rhombohedral MoPt3 (space group #166) by optB88-vdW → density of states within about 0.2 eV of the Fermi level 0.899 states/eV per atom, mean Fermi velocity 4.842 10⁵ m/s
tetragonal Ga2Mg5Bi (space group #139), +1.6% biaxial strain in (001), no Poisson relaxation by v2-sregTM → density of states within about 0.2 eV of the Fermi level 0.412 states/eV per atom
SnPd4In (space group Cmmm) by rVV10 → density of states within about 0.2 eV of the Fermi level 0.405 states/eV per atom
orthorhombic CaB2O4 (calcium metaborate) (space group #66) by MS-PBEl → formation energy -2.60 eV per atom; vs experiment: CaB2O4 (orthorhombic, Pbcn): formation enthalpy = -2031 kJ/mol